First-principles data

[PBEsol+SOC] Al₃CrHg₂O₈ [R3̄m, rhombohedral]: maximum local spin moment = 2.840 Bohr magnetons, largest magnitude of the atomic orbital moment μ_L = 0.026 Bohr magnetons
[LDA] Sn3PtS6Se2 [P3m1]: calculated band gap = 0.20 eV
[PBEsol] MgZnO2 [C2/m], +1.5% biaxial strain in the (001) plane: reciprocal of the direction-averaged inverse hole effective mass = 1.019 mₑ, E_strained − E_unstrained = 4.234 meV per atom, average in-plane stress (tensile positive) = 4.899 GPa
[MACE-MPA-0 (machine-learned potential)] In6AlGaAs8 [Amm2]: cell volume per atom = 28.1 A^3/atom